## orthorhombic MgCu2O4 (Pmna, orthorhombic)
DFT-PBEsol results
lowest optical phonon frequency at Γ (imaginary shown as negative): -166.6 1/cm

## monoclinic Cs2AcLaSe2S2 (P2/m, monoclinic)
DFT-HSE06 results
enthalpy of formation: -2.03 eV/atom

## hexagonal Ca3SeC3 (P-6m2, hexagonal), uniaxial [0001] strain of -0.75%
DFT-PBEsol results
V/N: 18.4 Å³ per atom

## tetragonal Ti4VIr3 (I4/mmm, tetragonal)
DFT-PBEsol results
remark: without LO-TO splitting
highest-frequency Γ mode without LO–TO splitting: 348 1/cm

## monoclinic RbGaBr3 (C2/m, monoclinic)
DFT (LDA) results
remark: doubtful: it includes the strain energy of another functional's geometry
enthalpy of formation: -1.44 eV/atom

## cubic Sr2AuBi (Fm-3m, cubic)
DFT-r2SCAN results
enthalpy of formation: -0.98 eV/atom

## cubic Cs4IF3 (Pm-3m, cubic)
DFT-r2SCAN results
theoretical band-gap energy: 4.71 eV

## rhombohedral CdSiF6 (R-3, rhombohedral), (10-10) biaxial strain, ε = +1%
vdW-DF3-opt1 results
theoretical band-gap energy: 4.94 eV

## 2H-BaNiO3 (P63/mmc)
SevenNet-0 (machine-learned potential) results
lowest optical phonon frequency at Γ (imaginary shown as negative): 40.22 1/cm

## IrCuAl6 (P4/mmm)
MACE-MPA-0 (machine-learned potential) results
Voigt–Reuss–Hill shear modulus: 35.43 GPa
isotropic Young's modulus in the Voigt–Reuss–Hill (VRH) scheme: 97.28 GPa
single-crystal elastic constant C11: 171.0 GPa
single-crystal elastic constant C12: 109.5 GPa
single-crystal elastic constant C13: 100.3 GPa
single-crystal elastic constant C33: 186.9 GPa

## cubic Ti3Ni (Pm-3n, cubic)
DFT-r2SCAN results
calculated density: 5.651 g/cm^3
nearest-neighbor distance averaged over all atoms: 2.531 Å
a-axis lattice constant: 4.917 Å
mean Ti-site bond distance (CN = 14): 2.857 Å

## NaAlH4 (Cmcm)
DFT (LDA) results
remark: doubtful
directionally averaged hole effective mass (harmonic mean): 0.990 mₑ

## Zn2Pb2AsP2Sb (C2)
DFT-PBEsol results
Debye temperature (elastic): 224.1 K

## trigonal CdZn2S3 (P3m1, trigonal)
DFT (LDA) results
directionally averaged hole effective mass (harmonic mean): 0.399 mₑ

## cubic Ra2ZrSnO6 (Fm-3m, cubic)
LAK results
enthalpy of formation: -3.04 eV/atom

## rhombohedral AlB4N5 (R3m, rhombohedral)
DFT-r2SCAN results
enthalpy of formation: -1.12 eV/atom